[r²SCAN+rVV10] AlN(10-10) facet whose top Al atoms each carry one OH and whose top N atoms each carry one H, etch step *Al + *OH + HBr(g) → *Al-Br + H2O(g) (HBr turning OH into H2O), 0.93 nm² supercell (remark: the saddle covers only a later part of the step; the surface is metastable, as it has a lower form; charges from the smooth valence density): AIM atomic charge of the reacting Al at the TS geometry = 2.40 e, AIM atomic charge of the reacting O at the TS geometry = -1.39 e, AIM atomic charge of the reacting Br at the TS geometry = -0.77 e, AIM atomic charge of the reacting H at the TS geometry = 0.65 e
[r²SCAN+rVV10] amorphous Al2O3 with 7.2 OH per nm², reaction PhCOOH → C7H5O2* + H* (by O-H scission; PhCOOH = benzoic acid), 1.11 nm² cell (remark: one patch of a glass that a learned potential made; other bonds change too; the slab has a lower form): QTAIM charge of the reacting Al atom at the transition state = 2.60 e, QTAIM charge of the reacting H atom at the transition state = 0.63 e
[r²SCAN+rVV10] bare Cu(111), reaction AlEt3 → AlEt2* + Et* (AlEt3 = triethylaluminium), 0.88 nm² cell (remark: crowded by its periodic images): QTAIM charge of the reacting Al atom at the transition state = 2.07 e, QTAIM charge of the reacting C atom at the transition state = -0.30 e
[r²SCAN+rVV10] a-AlF3, ligand transfer F* + SiHCl(CH3)2 → Cl* + SiHF(CH3)2, which hands Cl to a top Al atom (originally bonded to 5 F), surface unit cell of 1.39 nm² (remark: one site of one small amorphous model): Bader atomic charge of the reacting aluminum atom in the transition-state structure = 2.63 e, Bader atomic charge of the reacting fluorine atom in the transition-state structure = -0.90 e, Bader atomic charge of the reacting silicon atom in the transition-state structure = 2.91 e, Bader atomic charge of the reacting chlorine atom in the transition-state structure = -0.77 e
[r²SCAN+rVV10] bare Ru(0001) surface, reaction AlMe2(OiPr) → AlMe(OiPr)* + Me* (AlMe2(OiPr) = isopropoxodimethylaluminium) at a full inhibitor layer of acetylacetone (enol) (bound by Hacac → C5H7O2* + ½ H2; 2.5 per nm²), 1.57 nm² surface unit cell (remark: the inhibitors move aside, over an unknown barrier): QTAIM charge of the reacting Al atom at the transition state = 2.22 e, QTAIM charge of the reacting C atom at the transition state = -0.40 e
[r²SCAN+rVV10] α-cristobalite SiO2(101) surface with a single-silanol density of 4.9 nm⁻², reaction O-AlEt2* → O-Al(CH2CH2)* + C2H6 (hydrogen transfer between ligands; following O-H* + AlEt3 → O-AlEt2* + C2H6; the grafted Al is bonded to one O and one OH of the surface), surface cell area 1.63 nm²: q_B(reacting Al, TS) = 2.52 e, q_B(reacting H, TS) = 0.09 e